DFT results

Compound, Method, Remark, Result
BeO (10−10)/Ba (110) interface, r²SCAN+rVV10, this method failed a lab check: a work of adhesion's change between two substrates, work of separation 0.62 J/m²; work of adhesion (at most twice the metal's surface energy) 0.62 J/m²; contact angle 56 degrees
trigonal Ag2F (01-11)/zircon-type HfSiO4 (100), r²SCAN+rVV10, this method failed a lab check: work of separation, work of separation 1.08 J/m²
tetragonal Nb3B2 (110)/orthorhombic YF3 (010), r²SCAN+rVV10, this method failed a lab check: work of separation, work of separation 0.99 J/m²
orthorhombic TcP3 (100)/α-BiTaO4 (110), r²SCAN+rVV10, -, work of separation 1.32 J/m²; shortest distance across 1.54 Å; interface dipole 0.10 eV